Calculated properties

The Mg_Al× defect in Al₂MgSiO₆ (P3̄m1) (pure-element reservoirs, 40-atom supercell) was studied in PBE+D3(BJ), where its energy of formation equals 2.84 eV.